[DFT (r2SCAN)] Nb3AgO8 (Ibam, No. 72): energy separation ΔE to the next valence band = 0.03 eV
[r2SCAN+rVV10] PdCdNa2Cl6 (P1, No. 1): energy separation ΔE to the next valence band = 0.39 eV
[r2SCAN+rVV10] P2O3F4 (diphosphoryl tetrafluoride) (Pcca, No. 54): energy separation ΔE to the next valence band = 0.00 eV
[r2SCAN+rVV10] C5H8Cu2N4 (Pna2_1, No. 33): energy separation ΔE to the next valence band = 0.00 eV
[r2SCAN+rVV10] LaNaK2Br6 (P2_1/c, No. 14): energy separation ΔE to the next valence band = 0.00 eV
[r2SCAN+rVV10] SrCaZnSbAs (Cmc21): energy separation ΔE to the next valence band = 0.36 eV
[DFT (r2SCAN)] ScTl3F6 (Fm-3m, No. 225): energy separation ΔE to the next valence band = 2.03 eV
[DFT (r2SCAN)] GaCuLa2S5 (Cmc2_1, No. 36): energy separation ΔE to the next valence band = 0.00 eV
[r2SCAN+rVV10] InLiTeSe (Cc, No. 9): energy separation ΔE to the next valence band = 0.15 eV
[r2SCAN+rVV10] HgBa2S3 (Pnma, No. 62): energy separation ΔE to the next valence band = 0.00 eV
[r2SCAN+rVV10] C9H10O3 (P2_1, No. 4): energy separation ΔE to the next valence band = 0.03 eV
[r2SCAN+U] K2NaCoN6O12 (Fm-3, No. 202): energy separation ΔE to the next valence band = 0.00 eV
[r2SCAN+rVV10] C10H10Br2Cl4N2O2U (C2/m, No. 12): energy separation ΔE to the next valence band = 0.06 eV
[DFT (r2SCAN)] TiP2O7 (P21): energy separation ΔE to the next valence band = 0.00 eV
[r2SCAN+rVV10] KPmTe4 (P4/nbm): energy separation ΔE to the next valence band = 0.71 eV
[r2SCAN+rVV10] AuRbCl2 (R-3m, No. 166): energy separation ΔE to the next valence band = 0.00 eV
[r2SCAN+rVV10] SnCsPS4 (Pnma, No. 62): energy separation ΔE to the next valence band = 0.00 eV
[r2SCAN+rVV10] LaAs2 (lanthanum diarsenide) (P2_1/c, No. 14): energy separation ΔE to the next valence band = 0.53 eV
[DFT (r2SCAN)] AgAsOSe (P2_1, No. 4): energy separation ΔE to the next valence band = 0.02 eV
[DFT (r2SCAN)] Ag2CdSiTeS3 (Cm): energy separation ΔE to the next valence band = 0.72 eV
[DFT (r2SCAN)] Ag2GeS3 (Cmc2_1, No. 36): energy separation ΔE to the next valence band = 0.15 eV
[r2SCAN+rVV10] GaCs4Br7 (C2, No. 5): energy separation ΔE to the next valence band = 0.13 eV
[r2SCAN+rVV10] KLuGeS4 (P21): energy separation ΔE to the next valence band = 0.00 eV
[DFT (r2SCAN)] pyrochlore dysprosium stannate: energy separation ΔE to the next valence band = 0.00 eV
[r2SCAN+rVV10] Tl2BiCuCl6 (I4mm): energy separation ΔE to the next valence band = 0.29 eV
[r2SCAN+rVV10] C9H8N2O6 (P-1, No. 2): energy separation ΔE to the next valence band = 0.12 eV
[DFT (r2SCAN)] cubic inverse perovskite Ca3GeO: energy separation ΔE to the next valence band = 0.00 eV
[DFT (r2SCAN)] Sr3Sc2O6 (I4/mmm): energy separation ΔE to the next valence band = 0.11 eV
[r2SCAN+rVV10] Hg4GeS6 (Cc, No. 9): energy separation ΔE to the next valence band = 0.01 eV
[DFT (r2SCAN)] Ba(OH)Br (P63mc): energy separation ΔE to the next valence band = 0.00 eV
[r2SCAN+rVV10] C18H14ClP (P-1, No. 2): energy separation ΔE to the next valence band = 0.01 eV
[r2SCAN+rVV10] Ca4PCl5 (C2/m): energy separation ΔE to the next valence band = 0.57 eV